DFT results

With DFT-PBE, we obtain for ZnIr2B2 (#139) (-2.4% (001) biaxial strain) a lowest optical phonon at the zone centre (negative if imaginary) of 128.0 cm⁻¹. With PBE+D3(BJ), we obtain for PtHfS2Se2 (#6) a lowest optical phonon at the zone centre (negative if imaginary) of 75.21 cm⁻¹. With DFT-PBE, we obtain for SnZrBa2O6 (#225) a lowest optical phonon at the zone centre (negative if imaginary) of 68.11 cm⁻¹, a mean electronic relative permittivity of 4.633, a long-wavelength refractive index (mean over directions) of 2.152 and a birefringence (extraordinary less ordinary index) of 0.000. With MACE-MPA-0 (machine-learned potential), we obtain for L12 FeNi3 (#221) (at 5 GPa) a lowest optical phonon at the zone centre (negative if imaginary) of 205.1 cm⁻¹. Calculations on Ti2NbHfSi4 (#47) with PET-MAD-S 1.6 (machine-learned potential) yield a lowest optical phonon at the zone centre (negative if imaginary) of -99.03 cm⁻¹. Calculations on Al2AsSb (#160) (applied [1-100]–[0001] shear of +4.5%) with DFT-PBE yield a lowest optical phonon at the zone centre (negative if imaginary) of 58.87 cm⁻¹. Calculations on CdCuS2 (#12) with WC yield a lowest optical phonon at the zone centre (negative if imaginary) of 59.59 cm⁻¹. With rVV10, we obtain for SiS2-type BeCl2 (+2% (100) biaxial strain) a lowest optical phonon at the zone centre (negative if imaginary) of 80.13 cm⁻¹. With SevenNet-0 (machine-learned potential), we obtain for wurtzite InAs (+1% (0001) biaxial strain, out-of-plane dimension fixed) a lowest optical phonon at the zone centre (negative if imaginary) of 44.43 cm⁻¹. With PET-MAD-S 1.6 (machine-learned potential), we obtain for GaIn3Se4 (#121) (in the In3GaTe4 lattice) a lowest optical phonon at the zone centre (negative if imaginary) of -43.12 cm⁻¹. Calculations on SnMoSi (#153) (-1% (0001) biaxial strain) with r2SCAN+D3(BJ) yield a lowest optical phonon at the zone centre (negative if imaginary) of 111.7 cm⁻¹. With DFT-PBE, we obtain for GaSc3N4 (P-6m2) a lowest optical phonon at the zone centre (negative if imaginary) of 122.4 cm⁻¹. Calculations on ZnMgO2 (#156) (+2.4% (0001) biaxial strain) with RPBE yield a lowest optical phonon at the zone centre (negative if imaginary) of 154.0 cm⁻¹. With DFT-PBEsol, we obtain for La2S2Te (I4/mmm) (at 4 GPa) a lowest optical phonon at the zone centre (negative if imaginary) of 54.78 cm⁻¹. With DFT-PBEsol, we obtain for TiCrCN (#123) a lowest optical phonon at the zone centre (negative if imaginary) of 226.8 cm⁻¹. Calculations on NbMoN2 (Imm2) with MACE-MPA-0 (machine-learned potential) yield a lowest optical phonon at the zone centre (negative if imaginary) of 153.3 cm⁻¹. With MACE-MPA-0 (machine-learned potential), we obtain for AlGaIn2S6 (#146) a lowest optical phonon at the zone centre (negative if imaginary) of 56.24 cm⁻¹. With PET-MAD-S 1.6+D3(BJ) (machine-learned potential), we obtain for SnZrS4 (#10) a lowest optical phonon at the zone centre (negative if imaginary) of 61.37 cm⁻¹. Calculations on ZnO (-1% uniaxial strain parallel to [11-20]) with PET-MAD-S 1.6 (machine-learned potential) yield a lowest optical phonon at the zone centre (negative if imaginary) of 91.43 cm⁻¹. With PET-OMAD-S (machine-learned potential), we obtain for AlTaScAs (#59) a lowest optical phonon at the zone centre (negative if imaginary) of -70.58 cm⁻¹. With SevenNet-l3i5 (machine-learned potential), we obtain for hcp Al a lowest optical phonon at the zone centre (negative if imaginary) of 123.5 cm⁻¹. Calculations on AlN (F-43m) (-2% biaxial strain in the (111) plane) with PBE+D3(BJ)-ATM yield a lowest optical phonon at the zone centre (negative if imaginary) of 674.7 cm⁻¹. Calculations on ZnLiPSe4 (#82) with DFT-PBEsol yield a lowest optical phonon at the zone centre (negative if imaginary) of 46.56 cm⁻¹. Calculations on Hf2WNbGe8 (#47) with PET-OMAD-S (machine-learned potential) yield a lowest optical phonon at the zone centre (negative if imaginary) of 92.88 cm⁻¹.